First-principles data

- zirconia (C2/m, monoclinic): OFR2 computed band gap 4.1 eV; vs experimental value: ZrO2 (phase not stated): band gap 5.8 eV